DFT results

When the (0001) surface plane of HfZr2PS4 (R-3m, rhombohedral) is calculated with r2SCAN meta-GGA, the surface energy is 0.0 J/m2.
When Sr4MgSiTe2Se (P63/mmc, hexagonal) is calculated with r2SCAN+rVV10, the density is 4.24 g/cm³ and the cohesive energy is 4.02 eV/atom.
We ran r2SCAN meta-GGA on MgV2O4 (I41/amd, tetragonal) and found that its magnetisation is 0.00 T and its lead of parallel spins over the best other order is -33 meV per magnetic atom.
When InGa3Sb3As (Pmn21, orthorhombic) is calculated with r2SCAN+rVV10, the volume is 28 Å³/atom.